## tetragonal Na₃SeO₄F (space group No. 140)
SevenNet-l3i5 (machine-learned potential) results
C44: 17.11 GPa
Hill-averaged Poisson ratio: 0.272
polycrystalline longitudinal sound velocity: 4.027 km/s
transverse elastic wave velocity in the polycrystal: 2.255 km/s
Debye temperature ΘD from the average sound velocity: 312.3 K

## orthorhombic Ti₅Sn (space group No. 65)
DFT (LDA) results
remark: doubtful: it includes the strain energy of another functional's geometry
ΔHf: -0.20 eV/atom